First-principles data

alpha-MoSi2(001) surface; DFT-r2SCAN; work function Φ: 4.58 eV; vs experiment: MoSi2 (I4/mmm): work function 4.73 eV
Ga2Si2As2TeSe (P3m1); DD-r2SCANH with spin-orbit coupling; calculated band-gap energy: 0.87 eV
Y2Zr2O7 (Fd-3m); DFT-r2SCAN; mass per unit volume: 5.43 g/cm^3; ΔE vs. competing phases: 55 meV/atom; cohesive energy of the solid: 7.37 eV/atom
HfScN2 (I41/amd); DFT-r2SCAN; mass per unit volume: 9.14 g/cm^3; ΔE vs. competing phases: -7 meV/atom; cohesive energy of the solid: 7.11 eV/atom; DOS at the Fermi level: 0.22 per eV per atom
V2Mo3O14 (Pc); r2SCAN+U; ΔH_f: -2.02 eV/atom
Hf2MgYN4 (Imma); DFT-r2SCAN; net magnetic moment μ: 0.00 μB per atom
Ag3Ba6TlTe14 (P63/mcm); DFT-HSE06; calculated band-gap energy: 1.32 eV
Be2IrW (Fm-3m); DFT-r2SCAN; reflectivity at 58.4 nm (TDDFT): 34.5 %; reflectivity at 30.4 nm (TDDFT): 1.04 %; 1/α at 58.4 nm (TDDFT): 6.0 nm; 1/α at 30.4 nm (TDDFT): 12.9 nm
Al4RhSrGe2 (P4/mmm); r2SCAN, with independent particles; film k at 365 nm: 3.00; film n at 365 nm: 2.67
Hg9Rh4Sm11(110) surface (Cmmm); DFT-r2SCAN; γ_surf: 0.96 J m-2
SnGaInCdP4 (P222), temperature: 300; Boltzmann equation in r2SCAN+rVV10; r²SCAN+rVV10 κ_l,avg at room temperature: 26.0 W/m·K; lowest directional κ_L at room temperature (r2SCAN, phonon BTE): 24.88 W/m·K; r2SCAN Boltzmann-transport lattice thermal conductivity anisotropy (highest/lowest direction) at room temperature: 1.07; mean relative spectral width of the phonon modes at room temperature from Boltzmann transport theory at the r²SCAN level: 0.32 %; coherence fraction κ_C/(κ_P + κ_C) at room temperature from r2SCAN BTE calculations: 0.15 %
sulvanite-type TaCu3Te4, temperature: 600, bands: hse06, carriers: electrons, doping: 19; phonons at Γ and the response to a field (r2SCAN); static relative permittivity supplied to AMSET: 8.8; effective polar phonon frequency in energy units: 17 meV